Simulation summary

ThCl2 (space group R-3m) by rev-vdW-DF2 → energy of formation -1.97 eV per atom
PaPt2 (space group I4/mmm) by DFT (r2SCAN) → energy of formation -1.16 eV per atom
SiPCl (space group P-3m1) by r²SCAN+rVV10 → energy of formation -0.71 eV per atom
Ca2BiO2Br3 (space group Cmcm) by PBE+D3 → energy of formation -1.99 eV per atom